Computed values

HISS predicts that the O-site N dopant in a-InGaZnO4 (3 K/ps quench) (mean over sites) (remark: a learned potential made the glass; not checked against measurements, and a related check on crystals missed) has a (−/+) thermodynamic transition level below the conduction band edge of 1.36 eV and a (−/+) thermodynamic transition level above the valence band edge of 2.16 eV.
HSE06 predicts that an interstitial O2 molecule in amorphous Ga-Zn oxide (Ga:Zn = 1:2) (at a site beside a void where it rests at charge 0 as a triplet O2 molecule, with O bonded to no metal, and O bonded to no metal) (remark: a learned potential made the glass; not checked against measurements, and a related check on crystals missed; one site in one model; includes a lasting rearrangement of the glass) has a (2−/0) thermodynamic transition level below the conduction band edge of 0.59 eV, a (−/0) thermodynamic transition level below the conduction band edge of 0.71 eV and a (2−/−) thermodynamic transition level below the conduction band edge of 0.47 eV.
HSE06 (relaxed in HSE06) gives F_O in amorphous In-Ga-Zn-O (In:Ga:Zn = 1:3:2) (at an O site originally bonded to Ga at 1.82 Å, Zn at 1.99 Å, Zn at 2.00 Å, Zn at 2.02 Å) (remark: a learned potential made the glass; not checked against measurements; one site in one model) a (−/+) thermodynamic transition level below the conduction band edge of -0.37 eV.
HISS gives N on O's site in amorphous In-Zn oxide (In:Zn = 1:3) (at an O site originally bonded to In at 2.08 Å, In at 2.11 Å, Zn at 2.15 Å, In at 2.35 Å) (remark: a learned potential made the glass; not checked against measurements, and a related check on crystals missed; a single hole may be bound too weakly; one site in one model) a (0/+) thermodynamic transition level below the conduction band edge of 0.08 eV, a (−/0) thermodynamic transition level below the conduction band edge of 0.61 eV, a (0/+) thermodynamic transition level above the valence band edge of 2.94 eV and a (−/0) thermodynamic transition level above the valence band edge of 2.41 eV.
HSE06 (relaxed in HSE06) predicts that N on O's site in amorphous In-Ga-Zn oxide (In:Ga:Zn = 1:2:1) (at an O site originally bonded to Ga at 1.82 Å, Ga at 1.87 Å, In at 2.08 Å) (remark: a learned potential made the glass; not checked against measurements, and a related check on crystals missed; one site in one model) has a (0/+) thermodynamic transition level below the conduction band edge of 1.62 eV, a (−/0) thermodynamic transition level below the conduction band edge of 0.67 eV, a (−/+) thermodynamic transition level above the valence band edge of 1.65 eV, a (0/+) thermodynamic transition level above the valence band edge of 1.18 eV and a (−/0) thermodynamic transition level above the valence band edge of 2.12 eV.
r²SCAN predicts that H interstitial in 1:1:4 (In:Ga:Zn) amorphous In-Ga-Zn oxide (156-atom sample no. 2) (remark: a learned potential made the glass; not checked against measurements; the RPA puts such levels lower in energy) has an E_CBM − ε(+1/-1) for the lowest-energy site at each q (hydride only at q = -1) of -1.13 eV.
HSE06 predicts that F on O's site in amorphous In-Ga oxide (In:Ga = 2:1) (mean over 3 sites with 1 In + 2 Ga around the replaced O) (remark: a learned potential made the glass; not checked against measurements; some of its traps are shallow in r2SCAN, and may ionise in a larger cell) has a (−/+) thermodynamic transition level below the conduction band edge of -1.08 eV.
HISS predicts that O interstitial in 2:3:1 (In:Ga:Zn) amorphous In-Ga-Zn oxide (at a site where it rests at charge 0 as a peroxide ion, with O bonded to Ga at 1.91 Å, In at 2.13 Å, and O bonded to Zn at 2.05 Å, In at 2.25 Å, In at 2.62 Å) (remark: a learned potential made the glass; not checked against measurements, and a related check on crystals missed; a single hole may be bound too weakly; one site in one model) has a (−/0) thermodynamic transition level below the conduction band edge of 1.06 eV, a (2−/−) thermodynamic transition level below the conduction band edge of 1.74 eV, a (−/0) thermodynamic transition level above the valence band edge of 2.38 eV and a (2−/−) thermodynamic transition level above the valence band edge of 1.71 eV.
r²SCAN gives interstitial O in amorphous In-Zn oxide (In:Zn = 1:5) (at a site where it rests at charge 0 as a peroxide ion, with O bonded to Zn at 1.96 Å, Zn at 2.01 Å, Zn at 2.17 Å, and O bonded to Zn at 2.05 Å, In at 2.20 Å) (remark: a learned potential made the glass; not checked against measurements, and a related check on crystals missed; the RPA puts such levels lower in energy; one site in one model) a (2−/0) thermodynamic transition level below the conduction band edge of 0.48 eV.
HSE06 gives substitutional N on the O site in amorphous Ga-Zn-O (Ga:Zn = 1:5) (at an O site originally bonded to Ga at 1.80 Å, Ga at 1.82 Å, Zn at 1.96 Å) (remark: a learned potential made the glass; not checked against measurements, and a related check on crystals missed; the RPA puts such levels lower in energy; one site in one model; includes a lasting rearrangement of the glass) a (−/+) thermodynamic transition level below the conduction band edge of 1.17 eV.
HISS predicts that N on O's site in amorphous In-Zn oxide (In:Zn = 1:1) (at an O site originally bonded to Zn at 1.86 Å, Zn at 1.88 Å, In at 2.07 Å) (remark: a learned potential made the glass; not checked against measurements, and a related check on crystals missed; a single hole may be bound too weakly; one site in one model) has a (0/+) thermodynamic transition level below the conduction band edge of 1.48 eV, a (−/0) thermodynamic transition level below the conduction band edge of 0.36 eV, a (0/+) thermodynamic transition level above the valence band edge of 1.28 eV and a (−/0) thermodynamic transition level above the valence band edge of 2.40 eV.
HSE06 (relaxed in HSE06) predicts that oxygen interstitial defect in a-In-Ga-O, In/Ga = 1/2 (at a site where it rests at charge 0 as a peroxide ion, with O bonded to Ga at 1.95 Å, In at 2.36 Å, and O bonded to Ga at 1.91 Å, In at 2.17 Å) (remark: a learned potential made the glass; not checked against measurements, and a related check on crystals missed; the RPA puts such levels lower in energy; one site in one model; includes a lasting rearrangement of the glass) has a (2−/0) thermodynamic transition level below the conduction band edge of 1.38 eV.
HSE06 (relaxed in HSE06) gives substitutional N on the O site in amorphous Ga-Zn-O (Ga:Zn = 5:1) (at an O site originally bonded to Ga at 1.83 Å, Ga at 1.86 Å, Ga at 1.93 Å) (remark: a learned potential made the glass; not checked against measurements, and a related check on crystals missed; one site in one model) a (0/+) thermodynamic transition level below the conduction band edge of 1.63 eV and a (0/+) thermodynamic transition level above the valence band edge of 1.80 eV.
r²SCAN predicts that hydrogen interstitial defect in a-In-Ga-O, In/Ga = 1/5 (180-atom sample no. 1) (remark: a learned potential made the glass; not checked against measurements; the RPA puts such levels lower in energy) has an E_CBM − ε(+1/-1) for the lowest-energy site at each q (hydride only at q = -1) of -0.68 eV and a thermodynamic (+1/-1) level measured downwards from the conduction band minimum, with the site optimized separately for each charge state of -0.68 eV.
HSE06 predicts that oxygen interstitial defect in a-In-Zn-O, In/Zn = 5/1 (at a site where it rests at charge 0 as a peroxide ion, with O bonded to In at 2.24 Å, In at 2.26 Å, In at 2.48 Å, and O bonded to Zn at 1.99 Å, In at 2.16 Å, In at 2.47 Å) (remark: a learned potential made the glass; not checked against measurements, and a related check on crystals missed; the RPA puts such levels lower in energy; one site in one model) has a (2−/0) thermodynamic transition level below the conduction band edge of 0.56 eV.
HSE06 (relaxed in HSE06) gives interstitial O in amorphous In-Ga-Zn oxide (In:Ga:Zn = 5:1:6) (at a site where it rests at charge 0 as a peroxide ion, with O bonded to Zn at 2.15 Å, In at 2.26 Å, Zn at 2.45 Å, and O bonded to Zn at 2.01 Å, In at 2.23 Å, Ga at 2.32 Å) (remark: a learned potential made the glass; not checked against measurements, and a related check on crystals missed; one site in one model; includes a lasting rearrangement of the glass) a (−/0) thermodynamic transition level below the conduction band edge of -0.13 eV, a (2−/−) thermodynamic transition level below the conduction band edge of 1.03 eV, a (−/0) thermodynamic transition level above the valence band edge of 2.30 eV and a (2−/−) thermodynamic transition level above the valence band edge of 1.14 eV.
HSE06 predicts that amorphous In2O3 containing an H_i defect (mean over sites) (remark: a learned potential made the glass; not checked against measurements; the RPA puts such levels lower in energy; some of its traps are shallow in r2SCAN, and may ionise in a larger cell) has a (−/+) thermodynamic transition level below the conduction band edge of -1.11 eV and a +1/-1 defect level depth below the conduction band edge (positive = below E_C), after any hop to a lower-energy site in each charge state of -1.12 eV.
r²SCAN predicts that O interstitial in 4:1:1 (In:Ga:Zn) amorphous In-Ga-Zn oxide (at a site where it rests at charge 0 as a peroxide ion, with O bonded to Ga at 1.89 Å, In at 2.26 Å, and O bonded to Zn at 1.98 Å, In at 2.21 Å, Ga at 2.21 Å) (remark: a learned potential made the glass; not checked against measurements, and a related check on crystals missed; a single hole may be bound too weakly; one site in one model; includes a lasting rearrangement of the glass) has a (−/0) thermodynamic transition level below the conduction band edge of 1.14 eV, a (2−/−) thermodynamic transition level below the conduction band edge of 0.63 eV, a (−/0) thermodynamic transition level above the valence band edge of 0.20 eV and a (2−/−) thermodynamic transition level above the valence band edge of 0.71 eV.
r²SCAN gives oxygen interstitial defect in a-In-Zn-O, In/Zn = 2/1 (at a site where it rests at charge 0 as a peroxide ion, with O bonded to Zn at 2.08 Å, In at 2.18 Å, In at 2.44 Å, and O bonded to In at 2.26 Å, In at 2.27 Å) (remark: a learned potential made the glass; not checked against measurements, and a related check on crystals missed; a single hole may be bound too weakly; one site in one model; includes a lasting rearrangement of the glass) a (−/0) thermodynamic transition level below the conduction band edge of 0.55 eV, a (2−/−) thermodynamic transition level below the conduction band edge of 0.74 eV, a (−/0) thermodynamic transition level above the valence band edge of 0.36 eV and a (2−/−) thermodynamic transition level above the valence band edge of 0.17 eV.
HSE06 gives O interstitial in 3:2:1 (In:Ga:Zn) amorphous In-Ga-Zn oxide (mean over sites) (remark: a learned potential made the glass; not checked against measurements, and a related check on crystals missed; the RPA puts such levels lower in energy) a (2−/0) thermodynamic transition level below the conduction band edge of 0.80 eV.
HSE06 gives F_O in amorphous In-Ga-Zn-O (In:Ga:Zn = 2:2:1) (at an O site originally bonded to Ga at 1.83 Å, Ga at 1.87 Å, In at 2.19 Å) (remark: a learned potential made the glass; not checked against measurements; one site in one model) a (−/+) thermodynamic transition level below the conduction band edge of -0.58 eV.
DD-PBE0 gives a substitutional nitrogen impurity (N_O) in amorphous Ga2O3 (at an O site originally bonded to Ga at 1.84 Å, Ga at 1.84 Å, Ga at 1.91 Å) (remark: a learned potential made the glass; not checked against measurements, and a related check on crystals missed; one site in one model; may include the glass's own relaxation) a (−/+) thermodynamic transition level below the conduction band edge of 2.57 eV and a (−/+) thermodynamic transition level above the valence band edge of 2.36 eV.
HISS gives hydrogen interstitial defect in a-In-Ga-O, In/Ga = 3/1 (180-atom sample no. 5) (remark: a learned potential made the glass; not checked against measurements) an E_CBM − ε(+1/-1) for the lowest-energy site at each q (hydride only at q = -1) of -0.84 eV and a thermodynamic (+1/-1) level measured downwards from the conduction band minimum, with the site optimized separately for each charge state of -0.50 eV.
HSE06 gives STHs (O-O peroxide defect, q = +2) in a-Ga-Zn-O (Ga/Zn = 2/1) (on atoms within a few Å of an O site at the top of the valence band, originally bonded to Ga at 1.82 Å, Zn at 1.90 Å, Zn at 1.93 Å) (remark: a learned potential made the glass; not checked against measurements, and a related check on crystals missed; one site in one model) a (0/2+) thermodynamic transition level below the conduction band edge of 2.55 eV and a (0/2+) thermodynamic transition level above the valence band edge of 0.76 eV.